formula; symmetry; method; bulk modulus B_0 [GPa]
ZrVRu₂; Fm-3m, No. 225; HISS; 238
HfTi₂O; Cmmm, No. 65; DFT-HSE06; 166
magnesium pyrovanadate; C2/m, No. 12; PET-MAD-S 1.6+D3(BJ) (machine-learned potential); 112
InAl2P2N; Imm2; DFT-PBEsol; 100
CaTi₂Au₃; P4/mmm, No. 123; DFT-PBEsol; 108
Mg3Ir2PdIn3; P-62m; DFT-PBEsol; 115
CoPtSi₄; P4/mmm, No. 123; SevenNet-0 (machine-learned potential); 147
NiZn₈; I4/mmm, No. 139; PET-OMat-S (machine-learned potential); 84